* Pd$_2$Pt$_2$GeSi$_3$ (Pm): r²SCAN min. Pt–1NN distance 2.422 Å, largest Pt–ligand distance in the first coordination shell 3.005 Å
* NiPdPt$_2$Si$_4$ (Pm): DFT-LDA min. Pt–1NN distance 2.336 Å, largest Pt–ligand distance in the first coordination shell 2.848 Å